Computed values

Formula; Case; Theory; Remark; lg of the uptake rate on surface-oxidised Mo relative to that on SiO2, at 150 °C; lg of the uptake rate on surface-oxidised Mo relative to that on SiO2, at 250 °C; lg of the uptake rate on surface-oxidised Mo relative to that on SiO2, at 350 °C
Mo native oxide (a-MoO3 model, OH density 4.1 nm⁻²) versus a-SiO2 (OH density 4.1 nm⁻²); initial uptake of methoxo(methyl)bis(methylcyclopentadienyl)hafnium with no inhibitor, precursor at 10 Pa; transition-state theory on r2SCAN+rVV10 (no better than guessing on published processes); "this method missed its lab check on sticking probabilities; first steps on ideal surfaces, not a film's selectivity; one patch of a glass that a learned potential made; the reference surface relaxed to a lower form; the slab has a lower form; this approach missed its lab check on selectivity; uptake on oxidised Mo is rough"; 0.0; 0.6; 0.7